At the PBEsol level, NaCl-type BrLi shows a calculated VBM–CBM gap of 4.73 eV. Experiment gives it a band gap of 7.6 eV (rock salt, mostly low-temperature values).

At the HSE06 level, ordered Hf0.5Zr0.25Ti0.25Cl4 (No. 1) shows a calculated VBM–CBM gap of 3.79 eV.